crystal; space group; system; functional; density of states within about 0.4 eV of the Fermi energy [states/eV per atom]
Hf5Ge3; P63/mcm; W substituting for Hf (8-fold site), 1 in 20; optB88-vdW; 0.504